| compound | space group | system | method | remark | result |
|---|---|---|---|---|---|
| zinc blende cadmium(II) telluride | - | Vac_Te^{0}, 32-atom cell, Cd-rich | DFT (PBE) | - | formation energy 1.49 eV |
| Ga | Cmce | - | DFT (PBEsol) | doubtful | density of states within about 0.4 eV of the Fermi level 0.230 states/eV per atom |